Simulation summary

## YRhSb (space group P-62m)
r2SCAN results
wavelength of the dip in reflectivity: 480 nm
reflectance R(λ$_{dip}$): 43 %